First-principles data

Within r²SCAN, K2U2O7 in Imma is found to have a mean K Bader volume of 20.2 Å^3, a mean U Bader volume of 14.5 Å^3 and a mean O Bader volume of 16.6 Å^3.